Calculated properties

With r2SCAN, we obtain for Ca2Ru2O7 [Fd-3m] a mean force-constant self-term for Ca of 114 N/m, a mean force-constant self-term for Ru of 464 N/m and a mean force-constant self-term for O of 190 N/m.

With r2SCAN, we obtain for triclinic copper selenate (CuSeO₄) [P-1, triclinic] a mean force-constant self-term for Cu of 223 N/m, a mean force-constant self-term for Se of 878 N/m and a mean force-constant self-term for O of 266 N/m.

Calculations on orthorhombic YAsSe [Pnma, orthorhombic] with r2SCAN yield a mean force-constant self-term for Y of 118 N/m, a mean force-constant self-term for As of 98 N/m and a mean force-constant self-term for Se of 114 N/m.

With r²SCAN+rVV10, we obtain for monoclinic BaSr₅S₆ [C2/m, monoclinic] a mean force-constant self-term for Ba of 94 N/m, a mean force-constant self-term for Sr of 82 N/m and a mean force-constant self-term for S of 78 N/m.

With r²SCAN+rVV10, we obtain for rhombohedral Zn₂GaCr₃Te₈ [R-3m, rhombohedral] a mean force-constant self-term for Zn of 78 N/m, a mean force-constant self-term for Ga of 73 N/m, a mean force-constant self-term for Cr of 143 N/m and a mean force-constant self-term for Te of 115 N/m.

With r²SCAN+rVV10, we obtain for monoclinic NH₄Gd(C₂O₄)₂·H₂O [P2/c, monoclinic] a mean force-constant self-term for N of 1008 N/m, a mean force-constant self-term for H of 259 N/m, a mean force-constant self-term for Gd of 263 N/m, a mean force-constant self-term for C of 879 N/m and a mean force-constant self-term for O of 446 N/m.

With r²SCAN+rVV10, we obtain for orthorhombic tin(II) bromide (SnBr₂) [Pnma, orthorhombic] a mean force-constant self-term for Sn of 58 N/m and a mean force-constant self-term for Br of 47 N/m.

With r2SCAN, we obtain for trigonal SrCrTeO₆ [P-31c, trigonal] a mean force-constant self-term for Sr of 94 N/m, a mean force-constant self-term for Cr of 441 N/m, a mean force-constant self-term for Te of 719 N/m and a mean force-constant self-term for O of 234 N/m.